Compound  Symmetry  Theory  Remark  Mixing energy relative to Pt$_2$Cu$_4$Al and Co$_2$Cu$_4$Al in the R3m structure [meV atom⁻¹]
Co$_3$PtCu$_8$Al$_2$  No. 6  DFT (r2SCAN)  doubtful: it includes the strain energy of another functional's geometry  3.014